| formula | space group | case | method | remark | result |
|---|---|---|---|---|---|
| Au5Ag | P2/m | +2.4% biaxial strain in the (001) plane, other dimensions held | PBEsol | doubtful | energy relative to the unstrained cell 22.69 meV/atom |
| fcc titanium | - | +3% biaxial strain in the (110) plane, other dimensions held | PET-OMat-S (machine-learned potential) | - | energy relative to the unstrained cell 17.54 meV/atom; mean in-plane stress, positive in tension 6.030 GPa |